First-principles data

formula & space group & case & method & remark & result \\
\hline
AlSbO$_{4}$ & I4$_{1}$md, no. 109 & temperature: 300 & DFT (r2SCAN) & - & κ$_{L}$ along c at 300 K (r2SCAN-BTE) 31.66 W/(m K) \\
TiHf$_{3}$Pb$_{4}$O$_{12}$ & Cm, no. 8 & - & DFT (r2SCAN) & - & formation enthalpy -2.7 eV atom⁻¹ \\
Mo$_{3}$Ta (118) & P4/nmm, no. 129 & - & DFT (r2SCAN) & - & surface energy 3.2 J/m2 \\
Ge$_{4}$SiTe$_{5}$ (11$\bar{2}$0) & R3m, no. 160 & - & r²SCAN+rVV10 & - & surface energy 0.5 J/m2 \\
Nb$_{2}$O$_{3}$F$_{3}$ & R$\bar{3}$m, no. 166 & - & r²SCAN+rVV10 & - & bulk modulus B 91 GPa \\
Al$_{4}$Pd$_{2}$Li & Fd$\bar{3}$m, no. 227 & - & DFT (r2SCAN) & - & average volume per atom 15 A^3/atom \\
Cd2GaF7 & P21/c & - & DFT (r2SCAN) & - & formation enthalpy -2.6 eV atom⁻¹ \\
Pt$_{2}$Er & Fd$\bar{3}$m, no. 227 & - & the RPA on the rivals' mixture (on r²SCAN's orbitals) & - & ΔE$_{RPA}$ relative to the competing phase mixture 58 meV per atom \\
BAsO$_{3}$ & Pna2$_{1}$, no. 33 & - & DFT (r2SCAN) & - & formation enthalpy -1.8 eV atom⁻¹ \\
Al$_{2}$Pd$_{2}$O$_{7}$ & C2/m, no. 12 & - & DFT (r2SCAN) & - & volumetric mass density 4.70 g/cm³; energy above the convex hull of competing phases 31 meV per atom; E$_{coh}$ 4.92 eV atom⁻¹ \\
TlCuHfS3 & Pnma & - & DFT (r2SCAN) & - & volumetric mass density 6.74 g/cm³; energy above the convex hull of competing phases 10 meV per atom; E$_{coh}$ 4.70 eV atom⁻¹ \\
BaMnAlF7 & C2/c & - & r²SCAN+U & - & bulk modulus B 74 GPa \\
Al$_{2}$Sr$_{3}$P$_{4}$ & C2/c, no. 15 & - & DFT (r2SCAN) & - & electronic dielectric permittivity ε$_{el}$ (r2SCAN meta-GGA) 7.31 \\
Al$_{3}$Sr$_{2}$O$_{6}$ & I$\bar{4}$3m, no. 217 & - & hybrid DFT (HSE06) & - & net spin moment 0.0 μ_B/atom \\
Sr3PbO4 & I-43m & start: r²SCAN, carriers: holes & G0W0@r²SCAN, with spin-orbit coupling where it matters, averaged at 300 K, over all directions & - & average effective mass of holes in one-shot GW 0.28 mₑ \\
Pb$_{3}$O$_{2}$Br$_{2}$ & Pnma, no. 62 & - & r²SCAN+rVV10 & - & ω$_{max}$(Γ) without LO-TO splitting 489 cm⁻¹; dominant Raman peak position (120–400 cm⁻¹ window) 139 cm⁻¹; Raman scattering efficiency of the strongest peak in the 120–400 cm⁻¹ range 459.3 10⁻⁹ per cm and steradian; integrated intensity of the strongest Raman peak between 120 and 400 cm⁻¹ relative to the whole spectrum 21 %; Raman efficiency summed over all non-longitudinal modes between 120 and 400 cm⁻¹ 620.2 10⁻⁹ per cm and steradian \\
Cu3In9Se14 & P1 & temperature: 300 & Boltzmann equation in r²SCAN & - & lattice thermal conductivity (κ$_{xx}$ + κ$_{yy}$ + κ$_{zz}$)/3 at 300 K in r2SCAN 0.76 W/(m K); lattice contribution to the thermal conductivity along the least conducting axis at 300 K, calculated by solving the BTE with the r²SCAN functional 0.74 W/(m K); κ$_{ph}$ anisotropy ratio (max/min, 300 K, r2SCAN-BTE) 1.06; mean relative spectral width of the phonon modes at 300 K from Boltzmann transport theory at the r²SCAN level 3.42 %; wave-like tunneling fraction of the lattice thermal conductivity at 300 K from the Boltzmann transport equation with r2SCAN 19.92 % \\
LiBi2VO6 & R3 & - & DFT (r2SCAN) & - & bulk modulus B 59 GPa \\
Hg9Al2Ge4F24 & P-3 & (10-11) surface & r²SCAN+D4 & perhaps lowered by a distortion & surface energy 0.3 J/m2 \\
Ni$_{2}$GeO$_{4}$ & Fd$\bar{3}$m, no. 227 & temperature: 300 & Boltzmann equation in PET-OMat, on a structure that the potential relaxed and DFT didn't & - & mean lattice thermal conductivity κ$_{L}$ at 300 K (BTE, machine learning potential) 28.69 W/(m K); maximum directional lattice thermal conductivity κ$_{lat}$ at T = 300 K (BTE with MLIP force constants) 28.69 W/(m K); smallest principal value of the MLIP-based BTE lattice thermal conductivity tensor at 300 K 28.69 W/(m K); ratio of maximum to minimum directional lattice thermal conductivity at 300 K from the Boltzmann transport equation with a machine learning interatomic potential 1.00; direction-averaged LTC in the isotopically pure limit at 300 K (MLP-based phonon BTE) 29.57 W/(m K); average phonon linewidth as a percentage of frequency at 300 K from a BTE calculation with a machine learning potential (MLP) 1.10 % \\
OsW2Te4 & P-1 & - & DFT (r2SCAN) & - & average volume per atom 26 A^3/atom \\
Zn$_{2}$Sb$_{3}$As & P2$_{1}$/c, no. 14 & - & DFT (r2SCAN) & - & net spin moment 0.0 μ_B/atom \\
GaSc$_{2}$GeO$_{2}$ & P4/mmm, no. 123 & - & DFT-PBEsol & - & formation enthalpy -2.1 eV atom⁻¹ \\
Cu$_{4}$HfSi$_{2}$ (001) & P4$_{2}$/mnm, no. 136 & - & DFT (r2SCAN) & - & surface energy 1.8 J/m2 \\
In$_{4}$HgP$_{4}$S & R3m, no. 160 & - & phonons at Γ and the response to a field (r²SCAN+rVV10) & - & relative permittivity ε$_{r}$ (static, AMSET input) 14.4; effective POP energy 20 meV \\
Be$_{5}$Cu$_{5}$Pd$_{2}$ & P4/mmm, no. 123 & - & r²SCAN, for the best-conducting or the mean polarisation & above a zero of ε1 at 4.20 eV that is too damped to count & ħω_p of the lowest plasmon (most conductive polarisation or polarisation average) 15.96 eV \\
Al$_{12}$Ta$_{5}$Ti$_{3}$Hf$_{8}$ & Cmm2, no. 35 & - & DFT (r2SCAN) & - & formation enthalpy -0.4 eV atom⁻¹ \\
AcP & Fm-3m & temperature: 300 & DFT (r2SCAN) & - & largest principal value of the r2SCAN BTE lattice thermal conductivity tensor at 300 K 11.31 W/(m K); isotropic average of the lattice thermal conductivity tensor at 300 K without isotopic disorder (phonon Boltzmann equation, r2SCAN meta-GGA) 11.31 W/(m K); 4ph scattering rate Γ$_{4ph}$ normalised by the total rate for heat-carrying modes at 300 K (BTE with r2SCAN force constants) 11.0 %; Λ$_{50}$ at 300 K (phonon BTE, r2SCAN) 135.6 nm; κ$_{L}$ along a at 300 K (BTE, r2SCAN) 11.31 W/(m K); lattice contribution to the thermal conductivity along b at 300 K (Boltzmann transport, r2SCAN meta-GGA) 11.31 W/(m K) \\
HfTe & P$\bar{3}$m1, no. 164 & - & r²SCAN+D4 & - & shear modulus 57 GPa; E 144 GPa \\
V$_{4}$Hf$_{3}$O$_{16}$ & P$\bar{1}$, no. 2 & - & r²SCAN+U & - & bulk modulus B 139 GPa \\
chalcopyrite SnBeAs$_{2}$ & I$\bar{4}$2d, no. 122 & - & perturbation theory (r²SCAN) & - & AMSET input high-frequency relative permittivity 11.5 \\
ZrHfCaN$_{3}$ & P3m1, no. 156 & - & DFT (r2SCAN) & - & calculated band gap 0.0 eV \\